Within DFT (LDA), rutile niobium dioxide (P4_2/mnm, No. 136) is found to have an enthalpy of formation of -2.96 eV atom⁻¹. As measured, it has a formation enthalpy of -797 kJ/mol (rutile type). Within PET-OMAD-S (machine-learned potential), tin monophosphide (I4mm, No. 107) is found to have an enthalpy of formation of -0.07 eV atom⁻¹. Ru6MoSi6 (P6/mmm, No. 191) was studied in PET-OMat-S (machine-learned potential), where its enthalpy of formation equals -0.23 eV atom⁻¹. PbSnP2 (R3m, No. 160) was studied in DFT (LDA) (remark: doubtful: it includes the strain energy of another functional's geometry), where its enthalpy of formation equals 0.17 eV atom⁻¹. Within DFT (r2SCAN), PbCdSe2 (R-3m) is found to have an enthalpy of formation of -0.66 eV atom⁻¹. Within DFT (LDA), ordered HgTe0.5S0.5 (R-3m, No. 166) is found to have an enthalpy of formation of -0.22 eV atom⁻¹. PbRuPAs (P3m1) was studied in WC, where its enthalpy of formation equals 0.10 eV atom⁻¹. ordered Hg0.5Zn0.5Se (P3m1, No. 156) (P3m1-ordered, unlike-pair fraction 38%) was studied in DFT (PBEsol), where its enthalpy of formation equals -0.40 eV atom⁻¹. BaAg2TiSe4 (I222) was studied in DFT (PBE) (remark: doubtful: it includes the strain energy of another functional's geometry), where its enthalpy of formation equals -0.95 eV atom⁻¹. SnPtS4 (P-3m1, No. 164) was studied in DFT (PBEsol) (remark: doubtful: it includes the strain energy of another functional's geometry), where its enthalpy of formation equals -0.41 eV atom⁻¹. Within PET-OMat-S (machine-learned potential), Ge2SbGaTe5 (P3m1, No. 156) (remark: doubtful: it includes the strain energy of another functional's geometry) is found to have an enthalpy of formation of -0.12 eV atom⁻¹. Within DFT (PBE), Cd3Be3S4Se2 (P3m1) is found to have an enthalpy of formation of -0.65 eV atom⁻¹. Within DFT (LDA), TaMoS3Se (P3m1, No. 156) is found to have an enthalpy of formation of -1.03 eV atom⁻¹. ZrOS (P-4m2) was studied in MACE-MPA-0 (machine-learned potential), where its enthalpy of formation equals -2.10 eV atom⁻¹. In7N4P3 (R3m, No. 160) was studied in PET-MAD-S 1.6 (machine-learned potential), where its enthalpy of formation equals -0.06 eV atom⁻¹. Within DFT (PBE), β-NaFeO2-type zinc germanium nitride (remark: doubtful: it includes the strain energy of another functional's geometry) is found to have an enthalpy of formation of -0.16 eV atom⁻¹.